When Y2FeAu in P4/mmm ((001) in-plane biaxial strain of -1.5%) is calculated with PBEsol, the relative change in the (001) interplanar spacing is 1.140 %.